crystal & system & theory & remark & Fermi contact hyperfine constant of ⁷⁵As [MHz] & axial component T of the As-75 hyperfine tensor (A∥ = a_iso + 2T) [MHz] \\
\hline
ZB GaAs & N_{i} defect, charge 0, spin 1/2, about C2v symmetry, nucleus: As with 1 N at 1.78 Å and 2 Ga at 2.41 Å, with the most spin & DD-PBE0 on HSE06 geometries & the isotropic part lacks core polarization & 43.7 & 214 \\